Al2In2AsSb3 [C2] was studied in LDA (remark: doubtful: it includes the strain energy of another functional's geometry), where its mixing enthalpy with respect to I4̄2m In₄AsSb₃ and I4̄2m Al₄AsSb₃ equals 0.048 meV per atom.